1. γ-Y2Si2O7 [P21/c], Y 3d core level, reference: yttrium, in space group 194: r2SCAN meta-GGA binding energy from the valence band top 155.30 eV, binding energy shift -0.50 eV, initial state part of the shift -3.30 eV, screening part of the shift 2.80 eV
2. rhombohedral Zn5Se4S [No. 160], p-type conduction: HSE06 with spin–orbit coupling highest power factor over relaxation time (300 K) 3.8 ×10¹⁰ W/(m K² s), highest power factor over relaxation time (600 K) 14 ×10¹⁰ W/(m K² s), highest power factor over relaxation time (900 K) 31 ×10¹⁰ W/(m K² s)